| Crystal | Functional | Remark | First-neighbor distance to V at the foot of the step [Å] | AIM atomic charge at the step's foot [e] | Absolute Hirshfeld spin moment at the foot of the step [μ_B] |
|---|---|---|---|---|---|
| Ni/V(110), single adatom at a close-packed step | DFT-PBEsol | the adatom is metastable, as it's lower once it enters or rearranges the surface | 2.26 | -0.76 | 0.00 |